Simulation summary

Task: estimate the r2SCAN result for ScTaGe in I4/mmm, No. 139.
Answer: volume 18.9 Å³/atom

Q: What does r²SCAN+rVV10 give for CuS3I in P1?
A: The volume is 25.6 Å³/atom.